| compound | space group | system | functional | remark | highest optical phonon frequency at Γ [cm-1] |
|---|---|---|---|---|---|
| hexagonal PdInSn | P6$_{3}$mc | - | PET-OMat-S (machine-learned potential) | without LO-TO splitting | 151 |
| D019 Ni$_{3}$Sn | - | +2.4% axial strain along [1$\bar{1}$00] at fixed cross-section | PBEsol | without LO-TO splitting | 265 |